[r2SCAN] oxygen vacancy with incorporated hydrogen near the interface between amorphous ZrO2 and the amorphous Al2O3 beneath it, 5.2 Å deep in a-Al2O3, measured from interface 1 (remark: one site in one model; shallow levels aren't counted; the passivant doesn't stay bonded at the defect; a nearby site is lower; a lower state of another sort isn't counted; includes a wider rearrangement of the stack; its depth differs with its charge): stable charge state at the a-ZrO2 VBM = 3 e, charge state of lowest formation energy at the conduction band minimum of amorphous ZrO2 = -1 e